β-Ga2O3:In (C2/m) with [In] = 1.6×10²¹ cm⁻³ (4.17% of the Ga sites) (periodic array of neutral dopants, site beside 6 O, at the undoped r2SCAN lattice, site symmetry m) was studied in DFT-r2SCAN (remark: not checked against measurements), where its mean nearest-neighbor distance of In equals 2.127 Å, its shortest nearest-neighbor distance of In equals 2.064 Å, its longest nearest-neighbor distance of In equals 2.189 Å, its displacement of In from the lattice site equals 0.05 Å, its mean nearest-neighbor distance of the replaced atom in the undoped host equals 1.998 Å and its mean linear lattice strain if the cell were freed equals 0.451 %. Within DFT-r2SCAN, β-Ga2O3 (C2/m) with In on 8.33% of the Ga sites (3.2×10²¹ cm⁻³) (periodic array of neutral dopants, site beside 6 O, at the undoped r2SCAN lattice, site symmetry m) (remark: not checked against measurements) is found to have a mean nearest-neighbor distance of In of 2.125 Å, a shortest nearest-neighbor distance of In of 2.062 Å, a longest nearest-neighbor distance of In of 2.185 Å, a displacement of In from the lattice site of 0.06 Å and a mean nearest-neighbor distance of the replaced atom in the undoped host of 1.998 Å.